The (110) surface of Pt3Cu (Pmmm) (4.5 Å film) was studied in MEAM (force field), where its surface energy equals 1.7 J/m2.
Within GGA-PBEsol, the wurtzite mercury telluride (112̄0) surface (P6₃mc, #186) (slab thickness = 11.5 Å) is found to have a surface energy of 0.2 J/m2.
Within r²SCAN, the TiNbSiGe (010) surface (Cm, #8) (slab thickness = 3.6 Å) is found to have a surface energy of 1.7 J/m2.
Within GGA-PBE, the Co₂NiSi₆ (112̄0) surface (P3̄m1, #164) (slab thickness = 3.8 Å) is found to have a surface energy of 1.5 J/m2.
the Co₂Ni (0001) surface (P3̄m1, #164) (slab thickness = 18.0 Å) was studied in r²SCAN (remark: doubtful: it includes the strain energy of another functional's geometry), where its surface energy equals 2.5 J/m2.
Within Stillinger-Weber (force field), the CdHg₂Te₃ (010) surface (Imm2, #44) (slab thickness = 13.8 Å) is found to have a surface energy of 0.4 J/m2.
Within GGA-PBE, the (11-20) surface of γ-MoC (P-6m2) (7.3 Å film) is found to have a surface energy of 3.3 J/m2.
Within r²SCAN, the layered perovskite LiLaTiO₄ (100) surface (slab thickness = 5.6 Å) is found to have a surface energy of 1.1 J/m2.
the Li₄Ag₂PbBi (112̄0) surface (R3m, #160) (slab thickness = 9.4 Å) was studied in PBE+D3(BJ) (remark: doubtful: it includes the strain energy of another functional's geometry), where its surface energy equals 0.9 J/m2.
Within GGA-PBEsol, the (001) surface of Cr2TiS4 (C2/m) (10.6 Å film) is found to have a surface energy of 0.4 J/m2.
the Ba₂CdAs₂ (100) surface (Cmc2₁, #36) (slab thickness = 4.6 Å) was studied in r²SCAN, where its surface energy equals 0.6 J/m2.
the B1 zirconium carbide (001) surface (slab thickness = 11.8 Å) was studied in PET-MAD-S 1.6 (machine-learned potential), where its surface energy equals 1.8 J/m2. In experiments on ZrC (Fm-3m), the mean surface energy is 0.9 J/m².
Within r²SCAN, a (111) slab of nickel disilicide (NiSi₂) (Fm3̄m, #225) (slab thickness = 6.3 Å) (remark: doubtful: it includes the strain energy of another functional's geometry) is found to have a surface energy of 1.2 J/m2.
the ScInN₂ (112̄0) surface (R3̄m, #166) (slab thickness = 4.9 Å) was studied in GGA-PBE, where its surface energy equals 2.1 J/m2.
Within DFT-LDA, the (001) surface of BaCO3 (Pnma) (13.3 Å film) is found to have a surface energy of 0.7 J/m2.
Within PW91, the Li₂AgPd (110) surface (Fm3̄m, #225) (slab thickness = 8.4 Å) (remark: doubtful: it includes the strain energy of another functional's geometry) is found to have a surface energy of 0.7 J/m2.
The (100) surface of ZrTiO4 (C2/m) (10.3 Å film) was studied in rigid-ion Morse (force field), where its surface energy equals 1.6 J/m2.
Within DFT-LDA, the (11-20) surface of Si3C (R3m) (5.1 Å film) (remark: doubtful: it includes the strain energy of another functional's geometry) is found to have a surface energy of 1.4 J/m2.
The (11-20) surface of AgCrSeTe (R3m) (6.5 Å film) was studied in PET-OMat-S (machine-learned potential), where its surface energy equals 0.2 J/m2.
Within GGA-PBEsol, a (110) slab of copper monotelluride (CuTe) (Fm3̄m, #225) (slab thickness = 9.5 Å) is found to have a surface energy of 0.6 J/m2.
Within GGA-PBE, the Ti₄NbN₅ (001) surface (Immm, #71) (slab thickness = 7.6 Å) is found to have a surface energy of 2.6 J/m2.
the bcc iron (110) surface (Im3̄m, #229) (slab thickness = 13.8 Å) was studied in GGA-PBE (remark: doubtful: it includes the strain energy of another functional's geometry), where its surface energy equals 2.5 J/m2. Experiment gives Fe (Im-3m) a mean surface energy of 2.17 J/m².
Within MACE-MPA-0+D3(BJ) (machine-learned potential), the TaAsP (100) surface (C2/m, #12) (slab thickness = 4.0 Å) is found to have a surface energy of 1.5 J/m2.
The (010) surface of Ca2PbO4 (Pbam) (9.7 Å film) was studied in GGA-PBEsol, where its surface energy equals 1.1 J/m2.